Calculated properties

Calculations on SnIn3Ag12 (space group P4/mmm) with DFT-r2SCAN yield a nearest neighbours (Ag–Ag) of 2.96 Å, a nearest neighbours (Ag–In) of 2.96 Å and a nearest neighbours (Ag–Sn) of 2.96 Å.
With DFT-r2SCAN, we obtain for MgPdSn (space group F-43m) a nearest neighbours (Mg–Pd) of 2.73 Å and a nearest neighbours (Pd–Sn) of 2.73 Å.
Calculations on PtV2N (space group R-3m) with DFT-r2SCAN yield a nearest neighbours (V–N) of 1.98 Å and a nearest neighbours (V–Pt) of 2.74 Å.
Calculations on YPdIn (space group Pnma) with DFT-r2SCAN yield a nearest neighbours (Pd–In) of 2.74 Å and a nearest neighbours (Y–Pd) of 2.91 Å.
Calculations on ZnTl2SiSe4 (space group I-42m) with r2SCAN+rVV10 yield a nearest neighbours (Si–Se) of 2.30 Å, a nearest neighbours (Zn–Se) of 2.49 Å and a nearest neighbours (Tl–Tl) of 3.18 Å.
With DFT-r2SCAN, we obtain for GaMnCrTa (space group F-43m) a nearest neighbours (Cr–Ga) of 2.61 Å and a nearest neighbours (Ta–Mn) of 2.61 Å.
With DFT-r2SCAN, we obtain for Ga2Ir5Si (space group Pbam) a nearest neighbours (Ir–Si) of 2.39 Å and a nearest neighbours (Ir–Ga) of 2.52 Å.
Calculations on Ba3Ag2In4 (space group C2/m) with DFT-r2SCAN yield a nearest neighbours (Ag–In) of 2.78 Å, a nearest neighbours (Ba–Ag) of 3.40 Å and a nearest neighbours (Ba–In) of 3.51 Å.
With DFT-r2SCAN, we obtain for BaAuIn2Al (space group I4mm) a nearest neighbours (Au–Al) of 2.53 Å, a nearest neighbours (Au–In) of 2.88 Å and a nearest neighbours (Ba–Al) of 3.56 Å.
With r2SCAN+rVV10, we obtain for C7H3BrFNO3 (space group P21) a nearest neighbours (C–H) of 1.08 Å, a nearest neighbours (C–O) of 1.22 Å, a nearest neighbours (O–N) of 1.22 Å, a nearest neighbours (C–F) of 1.33 Å, a nearest neighbours (C–C) of 1.38 Å and a nearest neighbours (C–Br) of 1.87 Å.
Calculations on lanthanum chloromolybdate (LaMoO4Cl) (space group C2/m) with DFT-r2SCAN yield a nearest neighbours (Mo–O) of 1.75 Å, a nearest neighbours (La–O) of 2.45 Å and a nearest neighbours (La–Cl) of 2.86 Å.
With r2SCAN+U, we obtain for Ta3NpO10 (space group Fddd) a nearest neighbours (Ta–O) of 1.84 Å and a nearest neighbours (Np–O) of 1.85 Å.
With DFT-r2SCAN, we obtain for HfCuKF7 (space group Cmcm) a nearest neighbours (Cu–F) of 1.86 Å, a nearest neighbours (Hf–F) of 2.00 Å and a nearest neighbours (K–F) of 2.67 Å.
Calculations on NiMo2WB3 (space group Cmcm) with DFT-r2SCAN yield a nearest neighbours (B–B) of 1.86 Å, a nearest neighbours (Ni–B) of 2.08 Å, a nearest neighbours (Mo–B) of 2.30 Å and a nearest neighbours (W–B) of 2.35 Å.
With r2SCAN+rVV10, we obtain for C34H22F4 (space group P-1) a nearest neighbours (C–H) of 1.08 Å, a nearest neighbours (C–C) of 1.35 Å and a nearest neighbours (C–F) of 1.35 Å.
Calculations on GaIrHf (space group P-62m) with DFT-r2SCAN yield a nearest neighbours (Ir–Ga) of 2.60 Å and a nearest neighbours (Hf–Ir) of 2.79 Å.
With DFT-r2SCAN, we obtain for Sn3Nb12As (space group Pmmm) a nearest neighbours (Nb–Nb) of 2.56 Å, a nearest neighbours (Nb–As) of 2.86 Å and a nearest neighbours (Nb–Sn) of 2.94 Å.
Calculations on Ru3MgY4 (space group P4/mmm) with DFT-r2SCAN yield a nearest neighbours (Y–Ru) of 2.94 Å and a nearest neighbours (Y–Mg) of 3.08 Å.
Calculations on NaAuI6 (space group P-1) with r2SCAN+rVV10 yield a nearest neighbours (Au–I) of 2.67 Å, a nearest neighbours (I–I) of 2.77 Å and a nearest neighbours (Na–I) of 3.18 Å.
With DFT-r2SCAN, we obtain for ScNbZn4 (space group F-43m) a nearest neighbours (Zn–Zn) of 2.54 Å, a nearest neighbours (Nb–Zn) of 3.00 Å and a nearest neighbours (Sc–Zn) of 3.00 Å.
With DFT-r2SCAN, we obtain for AuAgMgSr (space group R3m) a nearest neighbours (Mg–Au) of 2.76 Å, a nearest neighbours (Mg–Ag) of 2.80 Å and a nearest neighbours (Sr–Au) of 3.21 Å.
With DFT-r2SCAN, we obtain for ZnY2Se (space group R-3m) a nearest neighbours (Y–Se) of 2.89 Å and a nearest neighbours (Y–Zn) of 2.95 Å.
Calculations on Ni11Zr9 (space group I4/m) with DFT-r2SCAN yield a nearest neighbours (Zr–Ni) of 2.61 Å.
Calculations on NaRb2SbCl6 (space group P21/c) with r2SCAN+rVV10 yield a nearest neighbours (Sb–Cl) of 2.65 Å, a nearest neighbours (Na–Cl) of 2.73 Å and a nearest neighbours (Rb–Cl) of 3.27 Å.
With DFT-r2SCAN, we obtain for Cs3VF8 (space group P63mc) a nearest neighbours (V–F) of 1.78 Å and a nearest neighbours (Cs–F) of 2.68 Å.
With r2SCAN+U+rVV10, we obtain for HgCuKCl5 (space group C2/c) a nearest neighbours (Cu–Cl) of 2.25 Å, a nearest neighbours (Hg–Cl) of 2.51 Å and a nearest neighbours (K–Cl) of 3.14 Å.
With r2SCAN+rVV10, we obtain for Ag3K3As2 (space group R-3m) a nearest neighbours (Ag–As) of 2.55 Å, a nearest neighbours (K–As) of 3.27 Å and a nearest neighbours (K–K) of 3.77 Å.
With r2SCAN+rVV10, we obtain for BiY6Te5 (space group C2/m) a nearest neighbours (Y–Te) of 3.07 Å and a nearest neighbours (Y–Bi) of 3.08 Å.
With DFT-r2SCAN, we obtain for BaPa4O10 (space group I4/mmm) a nearest neighbours (Pa–O) of 2.21 Å and a nearest neighbours (Ba–O) of 2.69 Å.
Calculations on NaBa4U3O12 (space group Im-3m) with r2SCAN+U yield a nearest neighbours (U–O) of 2.02 Å, a nearest neighbours (Na–O) of 2.37 Å and a nearest neighbours (Ba–O) of 3.10 Å.
With r2SCAN+U+rVV10, we obtain for RbHg2TiBr8 (space group P-1) a nearest neighbours (Ti–Br) of 2.50 Å, a nearest neighbours (Hg–Br) of 2.56 Å and a nearest neighbours (Rb–Br) of 3.35 Å.
With r2SCAN+rVV10, we obtain for C11H11ClO3 (space group P21) a nearest neighbours (C–H) of 1.08 Å, a nearest neighbours (C–O) of 1.21 Å, a nearest neighbours (C–C) of 1.34 Å and a nearest neighbours (C–Cl) of 1.72 Å.